Simulation summary

SOGGA gives a neutral P vacancy (site 1 of 3) in In6P5As (space group Pmm2) (24-atom cell) (remark: doubtful) a net spin moment of the cell of 0.210 μB and a largest spin moment on one atom of 0.019 μB.
optB86b-vdW+U gives a vanadium-on-W substitution in Mg3N4W (space group Pmn2_1) (1-in-4 replacement) a net spin moment of the cell of 0.998 μB and a largest spin moment on one atom of 0.168 μB.